Simulation summary

We ran PBEsol+D3(BJ) on Hg4CdSe2Te3 (space group Imm2) (remark: doubtful: it includes the strain energy of another functional's geometry) and found that its formation energy is -0.12 eV/atom.
We ran revTPSS on Ca2Pd3Al (space group R-3m) (remark: doubtful: it includes the strain energy of another functional's geometry) and found that its formation energy is -0.73 eV/atom.
We ran LDA on NbGe (space group P63/mmc) and found that its formation energy is -0.12 eV/atom.
We ran SCAN on B3N2As (space group P3m1) (remark: doubtful: it includes the strain energy of another functional's geometry) and found that its formation energy is -0.23 eV/atom.
When TiRhSi (space group P6_3/mmc) is calculated with PET-OMAD-S (machine-learned potential), the formation energy is -0.92 eV/atom.
We ran LDA on BeCuAgGeTe4 (space group I-4) (remark: doubtful: it includes the strain energy of another functional's geometry) and found that its formation energy is -0.06 eV/atom.
We ran LDA on K2Li2PtO4 (space group C2/m) (remark: doubtful: it includes the strain energy of another functional's geometry) and found that its formation energy is -1.60 eV/atom.
We ran r2SCAN+rVV10 on HgV2O6 (space group C2/m) and found that its formation energy is -2.09 eV/atom.